* La2Ni4ZnGe3 (P4mm): DFT-r2SCAN (remark: the magnetic order is undecided) largest atomic moment 0.44 μB, magnetisation 0.07 T, size of the spin polarisation at Fermi level 12 %, lead of parallel spins over the best other order 0.0 meV per magnetic atom